According to r²SCAN, Sn impurity in CuAl2 (space group I4/mcm, No. 140) (chemical-potential range limited by precipitation of the pure elements or by vacancies forming spontaneously, without other compounds as competing phases) (remark: this method missed its lab check; this route is in doubt) has an activation energy for Al-vacancy-mediated diffusion at equilibrium under Cu-rich conditions, referenced to the most stable site of 1.63 eV and an equilibrium activation energy for diffusion by the Al vacancy mechanism, relative to its most stable site (Al-rich limit) of 1.87 eV. At the PBEsol on r²SCAN geometries level, dissolved Ru in NiAl (space group Pm-3m) (rich limits set by the pure elements or spontaneous vacancies, ignoring other compounds) (remark: the same calculation in r2SCAN missed its lab check; this route is in doubt) shows an activation energy for Al-vacancy-mediated diffusion at equilibrium under Ni-rich conditions, referenced to the most stable site of 3.44 eV and an equilibrium activation energy for diffusion by the Al vacancy mechanism, relative to its most stable site (Al-rich limit) of 6.79 eV. At the r²SCAN level, dissolved Ge in Al3Sc (space group Pm-3m) (rich limits set by the pure elements or spontaneous vacancies, ignoring other compounds) (remark: this method missed its lab check) shows an equilibrium activation energy for diffusion by the Al vacancy mechanism, relative to its most stable site (Al-rich limit) of 2.45 eV and an activation energy for Al-vacancy-mediated diffusion at equilibrium under Sc-rich conditions, referenced to the most stable site of 1.79 eV. According to RPBE on r²SCAN geometries, Zr impurity in TiAl3 (space group I4/mmm, No. 139) (chemical-potential range limited by precipitation of the pure elements or by vacancies forming spontaneously, without other compounds as competing phases) (remark: the same calculation in r2SCAN missed its lab check; this route is in doubt) has an activation energy for Al-vacancy-mediated diffusion at equilibrium under Ti-rich conditions, referenced to the most stable site of 2.77 eV and an equilibrium activation energy for diffusion by the Al vacancy mechanism, relative to its most stable site (Al-rich limit) of 5.36 eV.